Calculated properties

* BaPd<sub>3</sub>Au<sub>2</sub> (131) in Cmmm: r²SCAN work function 4.0 eV
* CaNi4Sn2 in I4/mcm: r2SCAN+rVV10 volume 16 Å³/atom
* BaCuSb<sub>2</sub> (111) in Cmcm: r2SCAN+rVV10 surface energy 0.6 J/m2
* Cu2GeSe2S in Cc, neutral Cu vacancy, Cu-rich: r²SCAN formation energy 0.2 eV
* Ag2MgGeO4 in Pc: HSE calculated least direct gap 2.30 eV
* Ti<sub>2</sub>NbSi in Cmcm: r²SCAN density 5.52 g/cm³, energy above competing phases 26 meV/atom, cohesive energy 5.63 eV/atom, states at Fermi level 0.66 per eV per atom
* BaIrAl3 in Imma: r2SCAN+rVV10 formation energy -0.6 eV/atom
* BiSiTe3 in P-31m: the RPA on parting layers (on PBEsol's orbitals, with r2SCAN+D4's spacing and relaxation) exfoliation energy by the RPA 15.4 meV/Å²